r²SCAN+rVV10 run on Ag5Sb (P-62c, #190), nonmagnetic calculation finished: atomic volume = 18 Å^3/atom
DFT (r2SCAN) run on Al2GeO5 (Cmcm) finished: heat of formation = -2.7 eV atom⁻¹
the RPA on formation and cohesion (on r²SCAN's orbitals) run on As2O5 (C2/c, #15) finished: formation energy E_f at the RPA level = -1.26 eV atom⁻¹, RPA atomization energy per atom = 3.82 eV atom⁻¹; vs measured: As2O5 (P212121): cohesive energy 4.0329 eV per atom (0 K); As2O5 (orthorhombic, P212121): formation enthalpy -924.9 kJ/mol (298.15 K)
DFT (r2SCAN) run on Ta2NiH3 (Pna21) finished: heat of formation = -0.2 eV atom⁻¹
DFT (r2SCAN) run on (0001) Nb2O3 surface (R-3c, #167) finished: workfunction = 3.6 eV
r²SCAN+U run on Fe9In3O16 (P1, #1) finished: maximum local magnetic moment = 4.01 Bohr magnetons, spontaneous magnetization = 0.00 T, lowest energy among non-FM spin configurations, referenced to FM = -62.3 meV per magnetic atom
DFT (r2SCAN) run on Zr3In2B4 (P-3m1, #164) finished: magnetic moment = 0.0 μ_B/atom
DFT (r2SCAN) run on Sr4Fe6PoO12Te (I4mm, #107) finished: crystallographic density D_x = 4.26 g/cm³, ΔE vs. competing phases = 34 meV/atom, atomization energy per atom = 5.09 eV atom⁻¹
DFT (r2SCAN) run on ordered MnSn0.5Ge0.5 (P-1, #2) (remark: the magnetic order is undecided) finished: magnetic moment = 1.5 μ_B/atom
DFT (r2SCAN) run on Ba3B2 (I4/mmm, #139) finished: magnetic moment = 0.0 μ_B/atom
DFT (r2SCAN) run on CoPd5Bi4Se4 (C2, #5) finished: atomic volume = 22 Å^3/atom
DFT (r2SCAN) run on CoAl3O6 (R32, #155) finished: mean linear thermal expansion coefficient at room temperature within the full quasi-harmonic approximation (r2SCAN) = 5.3 ppm/°C, absolute ratio of negative- to positive-Grüneisen mode contributions to thermal expansion at room temperature, calculated with r²SCAN = 0.00 %
diffusion Monte Carlo on cohesion (with LDA's fixed nodes) run on cubic SrTiO3 finished: atomisation energy per atom calculated with diffusion QMC = 6.19 eV atom⁻¹
hybrid DFT (HSE06) run on Li2BeSiO4 (I-4) finished: calculated lowest direct bandgap = 8.53 eV
DFT (r2SCAN) run on BaGa3SbO5 (P-1, #2) finished: crystallographic density D_x = 5.73 g/cm³, ΔE vs. competing phases = 79 meV/atom, atomization energy per atom = 4.74 eV atom⁻¹, total density of states (TDOS) at E_F = 0.02 per eV per atom
r²SCAN+rVV10 run on FeSc2RuTe6 (R-3) finished: heat of formation = -0.7 eV atom⁻¹